Compound	Symmetry	Method	Computed smallest direct gap [eV]
ordered Sc$_{0.5}$In$_{0.5}$N	No. 164	hybrid DFT (HSE06)	2.262
GaAl$_{4}$As$_{4}$Bi	No. 119	hybrid DFT (HSE06)	1.218